{"formula": "SrPO3F", "sg": "P21/c", "case": "neutral Sr vacancy, 24-atom cell", "xc": "GGA-PBEsol", "total spin magnetic moment of the cell [Bohr magnetons]": 2, "maximum atom-resolved spin moment [Bohr magnetons]": 0.287}
{"formula": "Rb2MnI6", "sg": "Fm-3m", "case": "neutral I-on-Mn antisite, 36-atom cell", "xc": "DFT-LDA", "total spin magnetic moment of the cell [Bohr magnetons]": 10, "maximum atom-resolved spin moment [Bohr magnetons]": 3.704}
{"formula": "SrLa2SnO6", "sg": "P21/c, monoclinic", "case": "Al_{Sn} defect, 1 in 4", "xc": "r2SCAN meta-GGA", "total spin magnetic moment of the cell [Bohr magnetons]": 1, "maximum atom-resolved spin moment [Bohr magnetons]": 0.284}
{"formula": "InAl3PSb3", "sg": "Pmm2", "case": "neutral Sb vacancy (site 3 of 3), 32-atom cell", "xc": "B1WC", "remark": "doubtful", "total spin magnetic moment of the cell [Bohr magnetons]": 0.500, "maximum atom-resolved spin moment [Bohr magnetons]": 0.047}